Simulation summary

formula, space group, method, remark, total energy with respect to the Cm configuration with 56% unlike-atom pairs [meV/atom]
monoclinic Sn2SiSe3S, "Cc, monoclinic", DFT (LDA), doubtful: it includes the strain energy of another functional's geometry, -17.53